- reaction MoF5(g) + 5/8 Si2Cl6(g) + 15/8 H2(g) → Mo(s) + 5/4 SiF4(g) + 15/4 HCl(g): r2SCAN+rVV10//rev-vdW-DF2 (remark: this method missed its lab check, putting depositions too far uphill) ΔEel for the reaction -2.99 eV, reaction free energy at 200 °C with each gas at 1 bar -3.78 eV, reaction free energy at 300 °C with each gas at 1 bar -3.94 eV, reaction free energy at 400 °C with each gas at 1 bar -4.10 eV
- reaction Ru(EtCp)2(g) + CH3OH(g) → Ru(s) + 2 EtCpH(g) + HCHO(g), EtCpH: 1-ethylcyclopentadiene: RPBE//rev-vdW-DF2 (remark: this method missed its lab check, putting depositions too far uphill) ΔEel for the reaction 0.98 eV, reaction free energy at 200 °C with each gas at 1 bar -0.11 eV, reaction free energy at 300 °C with each gas at 1 bar -0.30 eV, reaction free energy at 400 °C with each gas at 1 bar -0.49 eV
- reaction Rh(CH2CHCHCH2)Cp(g) + 9 NH3(g) → Rh(s) + 9 HCN(g) + 29/2 H2(g): optB88-vdW//rev-vdW-DF2 (remark: this method missed its lab check, putting depositions too far uphill) ΔEel for the reaction 16.97 eV, reaction free energy at 200 °C with each gas at 1 bar 5.05 eV, reaction free energy at 300 °C with each gas at 1 bar 3.25 eV, reaction free energy at 400 °C with each gas at 1 bar 1.41 eV